Calculated properties

## Ta2Co2AlSb [I-42d]
r2SCAN+SOC results
remark: The undoped crystal's own electrons and holes change the coefficient by 10 μV/K or more up to 10¹⁹ per cm³ at 900 K, and the second set's often at heavier doping and lower temperature too. Those values hang on the gap, and on giving electrons and holes the same relaxation time. HSE06 gives these bands a gap of 1.31 eV
undoped conductivity over relaxation time (a, 600 K): 0.00035 ×10¹⁸ per Ω m s
undoped conductivity over relaxation time (a, 900 K): 0.022 ×10¹⁸ per Ω m s
undoped conductivity over relaxation time (c, 600 K): 0.00026 ×10¹⁸ per Ω m s
undoped conductivity over relaxation time (c, 900 K): 0.016 ×10¹⁸ per Ω m s

## SrWN3 [C2/m]
r2SCAN results
remark: without LO-TO splitting
highest zone-center phonon: 969 cm⁻¹